rev-vdW-DF2 gives SiClOCH3* → CH3O* + SiCl* on the Si-terminated HfSi(210) surface (b < c < a) (remark: not checked against measurements) an energy change of the surface reaction, each species adsorbed on its own of -0.01 eV.